{"compound": "CaThI6", "space_group": "C2/m", "method": "r2SCAN+D4", "electron effective mass [electron masses]": 1.12}
{"compound": "Ag4Zn2InGa", "space_group": "Cmmm", "method": "HSE06", "remark": "without LO-TO splitting", "highest zone-center phonon [cm⁻¹]": 163}
{"compound": "CsKRb2Na4Te4", "space_group": "I4mm", "method": "r2SCAN", "static dielectric constant": 8.1}
{"compound": "HfTi2PtS8", "space_group": "C2/m", "method": "SevenNet-0 (machine-learned potential)", "formation energy [eV per atom]": -1.07}
{"compound": "SnGe4Si", "space_group": "Imm2", "system": "at 3 GPa", "method": "QSGW", "computed band gap [eV]": 0.87}
{"compound": "GeBi2STe3", "space_group": "R3m", "method": "r2SCAN+rVV10", "lowest optical phonon at the zone centre (negative if imaginary) [cm⁻¹]": 31.24}
{"compound": "CuInTe2", "space_group": "I-42d", "method": "r2SCAN", "lowest optical phonon at the zone centre (negative if imaginary) [cm⁻¹]": 51.25}
{"compound": "K2Bi2O5", "space_group": "P1", "method": "PBEsol", "static dielectric constant": 10.9}